Simulation summary

With PBEsol ΔSCF on r²SCAN+rVV10 geometries, we obtain for a Ru atom (in C14H17Ru; bonded to 10 C) of the adsorbed product of the step Ru(EtCp)2 → C14H17Ru* + H* (Ru(EtCp)2 dissociates at a C-H bond of an ethyl's CH3) on bare Ru(0001) (coverage 0.99 per nm²) (remark: its lab check passed, but had no case like this; the product may have lower forms; a charge-transfer final state, so the main line may lie higher; less sure for a transition metal in a compound) a Ru 3d5/2 core-level binding energy relative to EF (calibrated against one experimental peak) of 280.25 eV and a ruthenium 3d5/2 core-electron binding energy shift (ΔCEBE) from the same level in the substrate of 0.26 eV.
With r²SCAN+rVV10//rev-vdW-DF2, we obtain for CCHCO adsorbed on Cu(111) (remark: the same calculation in rev-vdW-DF2 missed its lab check) a formation energy referenced to gas-phase CH4, H2O and H2 of 6.57 eV.
With LAK on r²SCAN geometries, we obtain for an In atom (neighbours O at 2.02, 2.09, 2.11, 2.17 and 2.22 Å; nearest metal Zn at 3.04 Å; 4.54 Å from the defect) at interstitial H (charge 0; as H on metal; nearest metals Zn at 1.7 Å, Zn at 1.9 Å, In at 2.7 Å, Ga at 2.9 Å and Ga at 3.1 Å) in amorphous InGaZnO4 (cooled at 270 K/ps) (remark: a learned potential made the glass; the structure isn't a minimum in HSE06; the isotropic part lacks core polarization; this form is never the stable one in HSE06) a ¹¹⁵In hyperfine tensor average (Axx + Ayy + Azz)/3 of -34.7 MHz, a ¹¹⁵In HFCC (smallest-magnitude principal component) of -32.8 MHz, a principal value of A(¹¹⁵In) with the second-largest magnitude of -35.1 MHz and a largest-magnitude eigenvalue of the In-115 hyperfine matrix of -36.2 MHz.
Calculations on a Cl atom (in Cl3Si; bonded to Si; one of 3 alike) of the adsorbed product of the step O-H* + Si(nPr)Cl3 → O-SiCl3* + C3H8 on amorphous SiO2 with 4.1 OH per nm² (coverage 0.69 per nm²) with r²SCAN ΔSCF on r²SCAN+rVV10 geometries (remark: its lab check passed, but had no case like this; one small patch, and a learned potential made the glass; the surface is metastable, as it has a lower form; the product may have lower forms) yield a Cl 2p3/2 core-electron binding energy (CEBE) from the adsorbate-free substrate's vacuum level on a scale anchored to one measured line of 206.24 eV.
Calculations on bis(cyclopentadienyl)dimethylhafnium adsorbed on a full inhibitor layer of butanethiol (bound by BuSH + OH* → C4H9S* + H2O; 3.3 per nm²) on amorphous HfO2 with 6.7 OH/nm² (supercell area of 1.19 nm²) with ωB97M-V//r²SCAN+rVV10 (remark: not checked against measurements; one patch of a glass that a learned potential made) yield a molecular adsorption energy, E(surface + molecule) − E(surface) − E(molecule) of -0.87 eV.
Calculations on a substitutional Pt dopant adjacent to a F interstitial (Pt_Si–F_i) in silicon (charge 0, spin 1/2, about Cs symmetry, nucleus: Si with 4 Si at 2.34 to 2.37 Å, 4.02 Å from the atom with the most spin, mean of 2 alike) with DD-PBE0 on HSE06 geometries (remark: sensitive to the k-mesh) yield a site spin magnetisation (Voronoi-cell integration) of 0.022 electrons.
Calculations on a surface W atom (bonded to 10 W, and to 3 C of the adsorbate; 0.1 Å above the adsorbate-free surface's top heavy atom) beside reacted PhSH (split into C6H5S (on W) and H (on W)) on bare W(110) (coverage 0.88 per nm²) with r²SCAN ΔSCF on r²SCAN+rVV10 geometries (remark: its lab check passed, but had no case like this; other products may be lower) yield a W 4f7/2 core-level binding energy relative to EF (calibrated against one experimental peak) of 31.27 eV, a tungsten 4f7/2 core-electron binding energy shift (ΔCEBE) from the same level in the substrate of -0.12 eV, an initial-state component of the W 4f7/2 binding energy shift with respect to the substrate line of -0.02 eV and a W 4f7/2 XPS shift due to final-state effects, measured from the substrate's own peak of -0.10 eV.
Calculations on the gas-phase dissociation Zr(OiPr)3 → Zr(OiPr)2 + OiPr with PBE0-D3(BJ)//ωB97X-D3(BJ) (remark: not checked against measurements; a ground state's spin is unsure) yield a bond dissociation energy at 0 K of 5.13 eV.
Calculations on MoO2Cl2 adsorbed on a full inhibitor layer of pivalic acid (bound by tBuCOOH + OH* → C5H9O2* + H2O; 3.6 per nm²), less one molecule per cell, on amorphous Al2O3 with 7.2 OH per nm² (1.11 nm² cell) with r²SCAN+rVV10 (remark: one patch of a glass that a learned potential made; the slab has a lower form) yield a minimum interatomic distance between O of the adsorbed molecule and H of the substrate surface of 1.98 Å, a minimum interatomic distance between Mo of the adsorbed molecule and O of the substrate surface of 2.18 Å, a minimum interatomic distance between O of the adsorbed molecule and Al of the substrate surface of 2.00 Å, a precursor Mo height above the top non-hydrogen atom of the undisturbed layer of -1.9 Å and a Q_Bader(adsorbate) of -0.18 e.
Calculations on Si3Ge (space group P-4m2) with 12.5% of the Ge atoms replaced by As (1.5×10²¹ cm⁻³) (neutral dopants arranged periodically in an ordered alloy, fixed undoped r2SCAN cell, without spin-orbit interaction) with r²SCAN (remark: the same calculation in HSE06 missed its lab check) yield a rigid-band conductivity effective mass of the pure host at the same free-electron density of 0.461 m_e and a bare plasma energy for the same number of electrons in the rigid bands of the undoped host of 2.12 eV.
Calculations on the ligand transfer F* + Al(CH3)3 → CH3* + AlF(CH3)2, which hands CH3 to a top Al atom (originally bonded to 5 F) on five-coordinate site of α-AlF3(01-12) (cell area 1.92 nm²) with ωB97M-V//r²SCAN+rVV10 (remark: not checked against measurements) yield an adsorption energy of the reactant in the initial state, negative when bound of -1.87 eV and an E_rxn, isolated reactants to isolated products of 0.66 eV.
With r²SCAN+rVV10, we obtain for SiH2I2 on fluorinated wurtzite ZnO(10-10) with 11.9 F/nm² (not dissociated, surface concentration 0.75E14 cm-2) (remark: the surface is metastable, as it has a lower form; at best metastable, as a reacted form is lower in r2SCAN+rVV10) a deformation energy of the surface of 0.06 eV, an energy cost of distorting the adsorbate from its free geometry to its adsorbed geometry of 0.01 eV, an interaction energy of adsorbate and substrate frozen in their adsorbed geometries of -0.75 eV, a nonlocal dispersion component of E_ads of -0.40 eV, a ΔZPE_ads of 0.01 eV and a highest harmonic wavenumber of the adsorbate of 2281 1/cm.